Computed values

formula & case & method & remark & transition-state energy E_TS referenced to the isolated neutral passivated dangling bond and HCl(g) [eV] \\
\hline
N3≡Ga• dangling bond near the SiO2/GaN polar-face interfaces & 0.7 Å into the GaN from interface 1, the Ga face, (0001), of GaN against SiO2, total charge 0, reaction: among the atoms of Ga-H + HCl, a step that breaks Ga-H and O-H and forms Ga-Cl and H-H & RPBE & one path at one site in one model; a more direct path may be much lower; not checked against measurements & 0.84 \\